We ran HSE06 ΔSCF on r²SCAN+rVV10 geometries on a surface Hf atom (bonded to 6 O, and to O of the adsorbate; 1.6 Å below the adsorbate-free surface's top heavy atom; one of 2 alike) beside the adsorbed product of the step O-Hf(OMe)3* + H2O → O-Hf(OH)(OMe)2* + MeOH (earlier: Hf(OMe)4 monomer binds at O-H and loses OMe as MeOH) on hydroxylated monoclinic HfO₂ (1̄11) facet with 2.3 terminal OH and 2.3 μ-OH groups per nm² (coverage 0.76 per nm²) (remark: its lab check passed, but had no case like this; the product may have lower forms; less sure for a transition metal in a compound) and found that its XPS chemical shift of Hf 4f7/2 from the substrate component is 0.18 eV.